{"formula": "pristine TiN(100)", "case": "(1-ethyl-1,4-cyclohexadiene)(ethylbenzene)ruthenium adsorbed on a full inhibitor layer of ethanol (bound by EtOH → C2H5O* + ½ H2; 6.7 per nm²), less one molecule per cell,, 1.78 nm² cell", "xc": "transition-state theory on rev-vdW-DF2//r2SCAN+rVV10", "remark": "not checked against measurements; its electronic state is in doubt; with estimated vibrations", "base-10 logarithm of the rate constant for desorption of the intact molecule in s⁻¹ at 150 °C": 12.5}
{"formula": "Si(100)-(2×1), with one H on each dimer atom, carrying the product of Si-H* + MoCl5 → Si-MoCl4* + HCl", "case": "H2 adsorbed, 1.18 nm² cell", "xc": "transition-state theory on HSE06-D3(BJ)//r2SCAN+rVV10", "remark": "not checked against measurements", "base-10 logarithm of the rate constant for desorption of the intact molecule in s⁻¹ at 150 °C": 12.3, "base-10 logarithm of the rate constant for desorption of the intact molecule in s⁻¹ at 250 °C": 12.2, "base-10 logarithm of the rate constant for desorption of the intact molecule in s⁻¹ at 350 °C": 12.1, "base-10 logarithm of the rate constant for desorption of the intact molecule in s⁻¹ at 450 °C": 12.0}
{"formula": "methylated amorphous SiO2 (a model of SiOCH), with 2.8 Si-CH3 and 1.4 OH per nm²", "case": "H2 adsorbed on a full inhibitor layer of hexafluoroacetylacetone (enol) (bound by Hhfac + OH* → C5HO2F6* + H2O; 0.7 per nm²), 1.45 nm² cell", "xc": "transition-state theory on HSE06-D3(BJ)//r2SCAN+rVV10", "remark": "r2SCAN+rVV10 missed its lab check on layers' densities and losses; one patch of a glass that a learned potential made; the slab may have a lower form", "base-10 logarithm of the rate constant for desorption of the intact molecule in s⁻¹ at 150 °C": 12.5, "base-10 logarithm of the rate constant for desorption of the intact molecule in s⁻¹ at 250 °C": 12.4, "base-10 logarithm of the rate constant for desorption of the intact molecule in s⁻¹ at 350 °C": 12.4, "base-10 logarithm of the rate constant for desorption of the intact molecule in s⁻¹ at 450 °C": 12.3}
{"formula": "a-Si3N4 surface bearing 4.3 NH2 groups and 4.3 NH groups per nm²", "case": "tricarbonyl(1,3-cyclohexadiene)ruthenium adsorbed on a full inhibitor layer of acetylacetone (enol) (bound by Hacac + NH2* → C5H7O2* + NH3; 3.4 per nm²), 1.16 nm² cell", "xc": "transition-state theory on rev-vdW-DF2//r2SCAN+rVV10", "remark": "not checked against measurements; one patch of a glass that a learned potential made; the slab has a lower form; with estimated vibrations", "base-10 logarithm of the rate constant for desorption of the intact molecule in s⁻¹ at 150 °C": 12.8}
{"formula": "clean tungsten (110) surface", "case": "tetrakis(dimethylamido)hafnium adsorbed on a full inhibitor layer of butylamine (bound by BuNH2 → C4H10N* + ½ H2; 6.1 per nm²), less one molecule per cell,, 1.48 nm² cell", "xc": "transition-state theory on optB88-vdW//r2SCAN+rVV10", "remark": "not checked against measurements; with estimated vibrations", "base-10 logarithm of the rate constant for desorption of the intact molecule in s⁻¹ at 150 °C": 10.6, "base-10 logarithm of the rate constant for desorption of the intact molecule in s⁻¹ at 250 °C": 12.2}
{"formula": "amorphous Al2O3 with 7.2 OH per nm²", "case": "W(CO)6 adsorbed on a full inhibitor layer of aniline (bound by aniline + OH* → C6H6N* + H2O; 4.5 per nm²), less one molecule per cell,, 1.11 nm² cell", "xc": "transition-state theory on rev-vdW-DF2//r2SCAN+rVV10", "remark": "not checked against measurements; one patch of a glass that a learned potential made; the slab has a lower form; with estimated vibrations", "base-10 logarithm of the rate constant for desorption of the intact molecule in s⁻¹ at 150 °C": 12.9}
{"formula": "a-Ta2O5 (4.7 OH/nm²)", "case": "tricarbonyl(trimethylenemethane)ruthenium adsorbed on a full inhibitor layer of (dimethylamino)trimethylsilane (bound by SiMe3(NMe2) + H* → SiC3H9* + C2H7N; 3.9 per nm²), less one molecule per cell,, 1.27 nm² cell", "xc": "transition-state theory on ωB97M-V//r2SCAN+rVV10", "remark": "not checked against measurements; one patch of a glass that a learned potential made; the slab has a lower form; with estimated vibrations", "base-10 logarithm of the rate constant for desorption of the intact molecule in s⁻¹ at 150 °C": 12.7}
{"formula": "clean ruthenium (0001) surface", "case": "(cyclopentadienyl)tris(dimethylamido)hafnium adsorbed on a full inhibitor layer of butanethiol (bound by BuSH → C4H9S* + ½ H2; 5.7 per nm²), 1.57 nm² cell", "xc": "transition-state theory on r2SCAN+rVV10", "remark": "not checked against measurements; with estimated vibrations", "base-10 logarithm of the rate constant for desorption of the intact molecule in s⁻¹ at 150 °C": 12.1}
{"formula": "fluorine-functionalized amorphous HfO2 at a coverage of 6.7 F/nm²", "case": "full inhibitor layer of aniline (bound by aniline → aniline*), 1.19 nm² cell, 3.3 molecules per nm²", "xc": "transition-state theory on HSE06-D3(BJ)//r2SCAN+rVV10", "remark": "r2SCAN+rVV10 missed its lab check on layers' densities and losses; one patch of a glass that a learned potential made; the slab has a lower form", "base-10 logarithm of the rate constant for desorption of the intact molecule in s⁻¹ at 150 °C": 5.6, "base-10 logarithm of the rate constant for desorption of the intact molecule in s⁻¹ at 250 °C": 7.9, "base-10 logarithm of the rate constant for desorption of the intact molecule in s⁻¹ at 350 °C": 9.5, "base-10 logarithm of the rate constant for desorption of the intact molecule in s⁻¹ at 450 °C": 10.5}
{"formula": "hydroxylated (-111) surface of monoclinic ZrO2, with 4.5 bridging OH groups per nm²", "case": "HfCl4 adsorbed on a full inhibitor layer of (dimethylamino)trimethylsilane (bound by SiMe3(NMe2) + H* → SiC3H9* + C2H7N; 3.0 per nm²), 1.33 nm² cell", "xc": "transition-state theory on HSE06-D3(BJ)//r2SCAN+rVV10", "remark": "not checked against measurements; with estimated vibrations", "base-10 logarithm of the rate constant for desorption of the intact molecule in s⁻¹ at 150 °C": 12.2}
{"formula": "clean copper (111) surface", "case": "H2O adsorbed on a full inhibitor layer of ethanol (bound by EtOH → C2H5O* + ½ H2; 4.7 per nm²), 1.48 nm² cell", "xc": "transition-state theory on rev-vdW-DF2//r2SCAN+rVV10", "remark": "r2SCAN+rVV10 missed its lab check on layers' densities and losses; includes a rearrangement of the surface", "base-10 logarithm of the rate constant for desorption of the intact molecule in s⁻¹ at 150 °C": 12.5}
{"formula": "clean molybdenum (110) surface", "case": "bis(tert-butylimido)bis(dimethylamido)molybdenum adsorbed on a full inhibitor layer of butanethiol (bound by BuSH → C4H9S* + ½ H2; 5.9 per nm²), less one molecule per cell,, 1.54 nm² cell", "xc": "transition-state theory on r2SCAN+rVV10", "remark": "not checked against measurements; its electronic state is in doubt; with estimated vibrations", "base-10 logarithm of the rate constant for desorption of the intact molecule in s⁻¹ at 150 °C": 12.6}